Calculated properties

Q: What does RPBE//rev-vdW-DF2 give for an Al/Cu-terminated θ-CuAl2(101) slab with adsorbed AlCl (lateral cell area: 1.41 nm²) (remark: not checked against measurements; lies above a mixture of thinner and denser layers in rev-vdW-DF2)?
A: The ΔE_ads per adsorbate (mean, 2.8 nm^-2, negative = exothermic) is -1.64 eV.